Simulation summary

Calculations on cubic BN (F-43m) with Be at 1.56% of the B positions and a dopant density of 1.3 × 10²¹ /cm³ (periodically repeated neutral dopants, lattice constants fixed at the undoped r2SCAN values, no SOC) with TASK on r²SCAN geometries (remark: not checked against measurements) yield a number of free holes per dopant of 1.

With HSE06 on r²SCAN geometries, we obtain for the 36 Zn atoms in amorphous Ga-Zn oxide (Ga:Zn = 1:1) (defect-free, quenched sample 6) (remark: such values missed their lab check; a learned potential made the glass) a mean size of the quadrupole coupling C_Q of ⁶⁷Zn (over all) of 21.5 MHz, a mean size of the quadrupole coupling C_Q of ⁶⁷Zn (over the 32 bonded to 4 O) of 21.1 MHz and a mean size of the quadrupole coupling C_Q of ⁶⁷Zn (over the 3 bonded to 5 O) of 16.8 MHz.

With DD-PBE0 on HSE06 geometries, we obtain for Ti on Hf's site next to interstitial O in HfO2 (Pca21) (charge -1, spin 1/2, about C1 symmetry, nucleus: Ti with 7 O at 1.86 to 2.44 Å, part of the defect, 2.96 Å from the atom with the most spin) (remark: transition-metal guests' couplings missed their lab check; this charge is never the stable one; the electron may be partly the host's own) an isotropic ⁴⁷Ti hyperfine coupling a of 1.94 MHz and an axial ⁴⁷Ti hyperfine coupling b (A∥ = a + 2b) of 0.18 MHz.

Calculations on cation–anion codoped Pca2₁ Hf0.5Zr0.5O2 (Sc on 6.25% of cation sites, H on 3.12% of anion sites) (zero stress, single Hf15Zr15Sc2O62H2 SQS, single domain, axis 1 ∥ long axis, axis 3 ∥ P (fluorite reference)) with r²SCAN+rVV10 yield a clamped-ion piezoelectric constant e33 of 0.61 C/m², an internal-strain part of the piezoelectric constant e33 of -1.96 C/m² and a clamped-ion elastic constant C33 of 431 GPa.

With rev-vdW-DF2, we obtain for inward diffusion of H at the Pt(111) surface (the most weakly bound atom of an adsorbed layer of 10.6 H atoms/nm² (5 per cell), with the others left on the surface, from its most stable site on the surface to that up to 2.15 Å deep) (remark: not checked against measurements) an overall barrier (without zero-point energy) of 0.87 eV, a zero-point correction to the barrier of -0.06 eV and a rate prefactor (300 °C) of 6.7e+12 s⁻¹.

Calculations on an Au substitutional on Ge in argutite (GeO2) (charge 0, spin 1/2, about C2h symmetry, nucleus: Ge with 6 O at 1.86 to 1.91 Å, 3.47 Å from the atom with the most spin, mean of 4 alike) with PBEsol on HSE06 geometries yield a quadrupole coupling eQVzz/h of ⁷³Ge of 18.0 MHz and a net spin on the atom (in its Voronoi cell) of 0.002 electrons.

With RPBE//r²SCAN+rVV10, we obtain for the etch step (*O)SiF3 + Cl(g) → *O• + SiClF3(g) (Cl• breaking the last Si-O back bond, from the Si side; once the site has reacted with 2 HF) on crystalline SiO2 in the α-cristobalite form, (101) face, with 4.9 F atoms/nm² (1.63 nm² surface cell) (remark: r2SCAN+rVV10 missed its lab check on barriers; semilocal DFT tends to lower or remove radicals' barriers; without the halogen atom's spin-orbit coupling) a transition-state energy (relative to the separated reactants) of 1.13 eV.

Calculations on a Mn interstitial in CuAu-ordered GaAlAs2 (alloy with ordered site occupancies) with r²SCAN yield a distance from the Mn atom to its nearest neighbour, As (charge +2) of 2.50 Å, a distance from the Mn atom to its nearest neighbour, As (charge +1) of 2.43 Å and a distance from the Mn atom to its nearest neighbour, As (charge 0) of 2.36 Å.

Calculations on a Mo atom (bonded to 1 C at 2.20 Å, 1 Si at 2.58 Å and 8 Mo at 2.58 to 3.19 Å; bonded to the added C; in the electrode's outer plane) at C on O's site (1.4 Å outside the electrode's outer plane) in a stack of amorphous SiO2 film with Mo(110) top and bottom electrodes and 1.8 × 10¹⁴ cm⁻² of extra oxygen with LAK ΔSCF on r²SCAN geometries (remark: atoms' shifts narrowly missed their lab check; one small model of the interface; the stack has a lower, rebuilt form) yield a core-level Mo 3d5/2 binding energy (from the Fermi level, calibrated to one measured line) of 227.82 eV and a core-level Mo 3d binding-energy shift (relative to the mean line inside the electrode without the defect) of -0.30 eV.

With RPBE on rescaled r²SCAN geometries, we obtain for a free-standing 1.12 nm thick (110) film of W (Im-3m) (5 atomic layers, with 7 F atoms/nm² adsorbed in an ordered layer on the top face, 300 K, current along [1-1-1]) (remark: not checked against measurements) a ballistic conductance per width (Fermi level shifted by -0.2 eV) of 13.3 G₀/nm, a ballistic conductance per width (Fermi level shifted by -0.1 eV) of 13.1 G₀/nm, a ballistic conductance per width (Fermi level shifted by +0.1 eV) of 14.5 G₀/nm and a ballistic conductance per width (Fermi level shifted by +0.2 eV) of 15.3 G₀/nm.

With transition-state theory on RPBE//r²SCAN+rVV10, we obtain for the reaction H* + H* → H2(g) (recombinative desorption) at facing atoms of two dimer rows (Ge-H and Ge-H) on H-passivated Ge(001)-(2×1) (2.56 nm² surface cell) (remark: r2SCAN+rVV10 missed its lab check on barriers) a log10 of the rate constant of crossing the barrier in s⁻¹ (300 °C) of -1.1, a log10 of the rate constant of crossing the barrier in s⁻¹ (400 °C) of 1.1 and a log10 of the rate constant of crossing the barrier in s⁻¹ (500 °C) of 2.7.

With ωB97X-D3(BJ), we obtain for gaseous PtHMe(cod)⁻ (doublet, anion of: (1,5-cyclooctadiene)hydrido(methyl)platinum) (remark: the ion is at best metastable) a Hirshfeld charge on the Pt atom of 0.23 e, a Hirshfeld charge on the lone H on the central Pt of -0.16 e, a Hirshfeld charge on the methyl ligand of -0.36 e, a Hirshfeld charge on the 1,5-cyclooctadiene ligand of -0.72 e, a Hirshfeld spin population on the Pt atom of 0.31 and a Hirshfeld spin population on the lone H on the central Pt of 0.03.

With PBEsol on r²SCAN geometries, we obtain for dissolved Au in NbSi2 (P6222) (rich limits set by the pure elements or spontaneous vacancies, ignoring other compounds) (remark: the same calculation in r2SCAN missed its lab check; this route is in doubt) an equilibrium activation energy of diffusion by Nb vacancies, from its most stable site (Nb-rich) of 11.26 eV and an equilibrium activation energy of diffusion by Nb vacancies, from its most stable site (Si-rich) of 6.68 eV.

With ωB97M-V/SMD//B3LYP-D4, we obtain for neutral In–P bond hydrolysis in In(OH)2(H2O)–PH2 (InP cluster model) in water (hydrolysis in pure water, 4 additional explicit water molecules) (remark: this method missed its lab check; the change with temperature is unreliable; the metal has fewer neighbors than in many solids, so may react far more easily than its film; the metal may hold too few waters; ωB97M-V's barriers on metals are below measured ones) a Gibbs energy barrier at 80 °C (largest rise from the reactants or any minimum reached first) of 102.5 kJ/mol, a log10 of the Eyring rate per bond in s⁻¹ (80 °C, in pure water) of -2.3 and a log10 of the Eyring rate per bond in s⁻¹ (160 °C, in pure water) of -1.6.

Calculations on the reaction Ru(acac)2(CO)2* → Ru(acac)2(CO)* + CO* on Ru(0001) precovered with 5.0 CH3 per nm² (1.59 nm² cell, acac: acetylacetonate) with rev-vdW-DF2 (remark: this method missed its lab check on clean surfaces' barriers; any barrier to entering the layer is left out) yield an energy of the transition state relative to the gas-phase reactant of -1.30 eV.

Calculations on an Al-vacancy complex (V(C)–Al(C)) in cubic diamond (C) (charge -2, spin 1/2, about C2h symmetry, nucleus: C with 4 C at 1.52 to 1.56 Å, 1.52 Å from the atom with the most spin, mean of 4 alike) with HSE yield a principal ¹³C hyperfine value (smallest in size) of -2.78 MHz, a principal ¹³C hyperfine value (middle in size) of -7.19 MHz, a principal ¹³C hyperfine value (largest in size) of -8.09 MHz and a core-polarization part of the isotropic ¹³C hyperfine coupling of -0.88 MHz.